DFT results

Ba3Al2Sn2 (Immm)
functional: r2SCAN meta-GGA
Drude plasma frequency calculated with r2SCAN: 1.97 eV
electrical resistivity of a square nanowire 8 nm wide at 300 K (r2SCAN): 70.6 uOhm cm
phonon-limited resistivity at 77 K from the Ziman formula (r2SCAN): 18.30 uOhm cm
temperature coefficient of resistivity (TCR) due to electron-phonon scattering at 300 K, calculated with r2SCAN: 0.35 % per K
Drude relaxation time at 300 K (r2SCAN): 13.1 fs
resistivity anisotropy ρ_max/ρ_min: 14.96

ThCr2Si2-type BaRu2As2 (I4/mmm)
functional: r2SCAN meta-GGA
Drude plasma frequency calculated with r2SCAN: 2.98 eV
electrical resistivity of a square nanowire 8 nm wide at 300 K (r2SCAN): 51.2 uOhm cm
phonon-limited resistivity at 77 K from the Ziman formula (r2SCAN): 4.89 uOhm cm
temperature coefficient of resistivity (TCR) due to electron-phonon scattering at 300 K, calculated with r2SCAN: 0.36 % per K
Drude relaxation time at 300 K (r2SCAN): 19.3 fs
resistivity anisotropy ρ_max/ρ_min: 1.62

ScSn2 (I41/amd)
functional: r2SCAN meta-GGA
Drude plasma frequency calculated with r2SCAN: 4.34 eV
electrical resistivity of a square nanowire 8 nm wide at 300 K (r2SCAN): 41.0 uOhm cm
phonon-limited resistivity at 77 K from the Ziman formula (r2SCAN): 5.47 uOhm cm
temperature coefficient of resistivity (TCR) due to electron-phonon scattering at 300 K, calculated with r2SCAN: 0.354 % per K
Drude relaxation time at 300 K (r2SCAN): 8.4 fs
ratio of the largest to the smallest principal resistivity calculated with r2SCAN: 2.68

LaCuSb2 (P4/nmm)
functional: r2SCAN meta-GGA
Drude plasma frequency calculated with r2SCAN: 4.76 eV
electrical resistivity of a square nanowire 8 nm wide at 300 K (r2SCAN): 51.2 uOhm cm
phonon-limited resistivity at 77 K from the Ziman formula (r2SCAN): 8.82 uOhm cm
temperature coefficient of resistivity (TCR) due to electron-phonon scattering at 300 K, calculated with r2SCAN: 0.34 % per K
Drude relaxation time at 300 K (r2SCAN): 5.2 fs
resistivity anisotropy ρ_max/ρ_min: 11.72